[optB86b-vdW] CrNaSi2O6 (No. 15): enthalpy of formation = -2.6 eV atom⁻¹
[DFT-r2SCAN] cubic SrF2 (No. 225): enthalpy of formation = -4.3 eV atom⁻¹ [expt.: formation enthalpy = -1217.7 kJ/mol, or -4.2069 eV/atom (298 K)]
[OFR2] AgTlSe2 (No. 162): enthalpy of formation = 0.1 eV atom⁻¹
[r2SCAN0] KSbSe2 (P-1): enthalpy of formation = -0.8 eV atom⁻¹